Calculated properties

According to ωB97M-V//ωB97X-D3(BJ), the Rh(PF3)4 + HCl abstraction channel of the gas-phase Cl + RhH(PF3)4 reaction (remark: this method missed its lab check on transition metals' reaction enthalpies) has a reaction enthalpy at 298 K of -112.7 kJ/mol, a Gibbs energy of reaction at 100 °C and 1 bar of -127.8 kJ/mol, a Gibbs energy of reaction at 200 °C and 1 bar of -131.7 kJ/mol, a Gibbs energy of reaction at 300 °C and 1 bar of -135.5 kJ/mol and a Gibbs energy of reaction at 400 °C and 1 bar of -139.2 kJ/mol. At the PW6B95-D3(BJ)//ωB97X-D3(BJ) level, the reaction of W(OH)2Cl3 with H2O to form W(OH)3Cl2 and HCl in the gas phase (remark: the same calculation in ωB97M-V missed its lab check on transition metals' reaction enthalpies; strong spin-orbit coupling is left out) shows a reaction enthalpy at 298 K of 10.1 kJ/mol. At the PW6B95-D3(BJ)//ωB97X-D3(BJ) level, the ligand-exchange pathway from GeH2(CH3)2 + Al(CH3)3 to GeH(CH3)3 + AlH(CH3)2 in the gas phase (remark: not checked against measurements) shows a reaction enthalpy at 298 K of 13.3 kJ/mol. At the PBE0-D3(BJ)//ωB97X-D3(BJ) level, the gas-phase protolysis SiCl4 + HBr → SiBrCl3 + HCl shows a reaction enthalpy at 298 K of 5.4 kJ/mol.